First-principles data

With DFT (PBEsol), we obtain for a two-dimensional (2D) nanosheet of BiSb3Te6 an a of 4.250 Å, a lattice constant b of 7.374 Å, a nearest-neighbor distance averaged over all atoms of 3.001 Å and an out-of-plane distance between the outermost atoms of 7.403 Å.
Calculations on a sheet of WMoO6 with rev-vdW-DF2 (remark: doubtful) yield an electron affinity of 7.2 eV.
With GW (G0W0@PBEsol), we obtain for Ga3PAs2 in Imm2 a calculated band gap of 1.4 eV.
With DFT (PBEsol), we obtain for ordered Zr0.5Ti0.5Si2 in C2/m (+0.8% biaxial strain in the (100) plane) an a of 13.89 Å, a lattice constant b of 3.633 Å, a unit-cell edge length c of 7.273 Å, a D_calc of 4.551 g/cc, a nearest-neighbor distance averaged over all atoms of 2.526 Å and a shortest Si–neighbor distance in the first coordination shell of 2.359 Å.
Calculations on a two-dimensional (2D) nanosheet of ordered InSe0.5S0.5 with r2SCAN meta-GGA (remark: doubtful) yield an electron affinity of 4.4 eV.
With revPBE, we obtain for TiHf2C3 in P-3m1 a DOS within ~0.2 eV of EF of 0.142 states/eV per atom.
With DFT (PBE), we obtain for FeEu3O in Pm-3m (-3% biaxial strain in the (110) plane) a D_calc of 7.510 g/cc, a nearest-neighbor distance averaged over all atoms of 2.624 Å, a shortest Eu–neighbor distance in the first coordination shell of 2.396 Å, a distance from Eu to its farthest first-shell neighbor of 2.470 Å and a lattice strain perpendicular to the (110) planes of 2.891 %.
Calculations on GaAs in F-43m (on the lattice of GaP) with B3LYP yield a calculated band gap of 2.5 eV. In experiments on unstrained GaAs (F-43m), the band gap is 1.42 eV (300 K).
Calculations on Ba2SnTiO6 in Fm-3m with PBE0 yield a calculated minimum direct band gap of 5.049 eV.
Calculations on HfTiSi4 in Amm2 with DFT (PBE) yield a formation energy of -0.6 eV per atom.
With DFT (PBEsol), we obtain for ordered InP0.5As0.5 in P-4m2 a D_calc of 5.202 g/cc, a nearest-neighbor distance averaged over all atoms of 2.577 Å, an a of 4.231 Å, a unit-cell edge length c of 5.984 Å and an In-site bond length averaged over the 4 nearest neighbours of 2.591 Å.
With PBE+D3(BJ), we obtain for GaLiNCl in R3m an electron band mass of 0.24 mₑ.
With DFT (PBE), we obtain for rock-salt VC a DOS within ~0.2 eV of EF of 0.565 states/eV per atom and a mean carrier speed at the Fermi energy of 4.665 10⁵ m/s.
Calculations on a two-dimensional (2D) nanosheet of MoS2 (+1.6% uniaxial strain in its plane, at right angles to a shortest lattice vector) with DFT (PBEsol) yield a nearest-neighbor distance averaged over all atoms of 2.391 Å, an out-of-plane distance between the outermost atoms of 3.104 Å, a shortest Mo–neighbor distance in the first coordination shell of 2.391 Å, a distance from Mo to its farthest first-shell neighbor of 2.404 Å and a transverse in-plane strain ε_trans of -0.351 %.
Calculations on Cu2AuI3 in P3m1 (-1.2% uniaxial strain along [11-20]) with PET-OMat-S (machine-learned potential) yield a V/N of 30 Å³/atom.
Calculations on Ga7N6As in R3m with PET-OMAD-S (machine-learned potential) yield an arithmetic mean of the Voigt and Reuss shear moduli of 58.86 GPa, a modulus of elasticity (Hill average) of 155.8 GPa, a C11 of 236.7 GPa, a C12 of 88.51 GPa, a C13 of 106.0 GPa and a C33 of 253.3 GPa.